Computed values

## NaN3 (space group P4/mbm)
r2SCAN, of the electrons alone, at long wavelengths results
index of refraction (n): 1.587
Δn: 0.270
measured: NaN3 (R-3m): refractive index = 1.52 (along c), size of the birefringence = 0.36 (at 589 nm)

## KSbO₂ (space group C2/c, no. 15)
r2SCAN, of the electrons alone, at long wavelengths results
index of refraction (n): 1.882
Δn: 0.257